Crystal & Symmetry & Functional & States at Fermi level with spin-orbit coupling [per eV per atom] \\
\hline
Ni12Al3Sb & P4/mmm & r2SCAN & 0.53 \\